DFT results

Compound & Symmetry & System & Theory & Remark & Result \\
\hline
Ti5MoCo4 & P4/mmm, no. 123 & - & EAM (force field) & - & frequency of the lowest Γ-point optical mode (negative values denote imaginary frequencies) 75.64 cm^-1 \\
Ni2AuIn & P4/mmm, no. 123 & - & MACE-MPA-0 (machine-learned potential) & - & frequency of the lowest Γ-point optical mode (negative values denote imaginary frequencies) 88.01 cm^-1 \\
Na2UO4 & Pbam, no. 55 & +3% shear, axes [100] and [010] & PBEsol & - & frequency of the lowest Γ-point optical mode (negative values denote imaginary frequencies) 55.65 cm^-1; one-third of the trace of the high-frequency dielectric tensor 3.835; long-wavelength index of refraction (isotropic average) 1.958 \\
orthorhombic HgO & - & -0.75% uniaxial strain parallel to [100] & PBEsol+D3(BJ) & doubtful: it relaxed to a cell whose proportions differ from the given one's by over 8% & frequency of the lowest Γ-point optical mode (negative values denote imaginary frequencies) 42.58 cm^-1 \\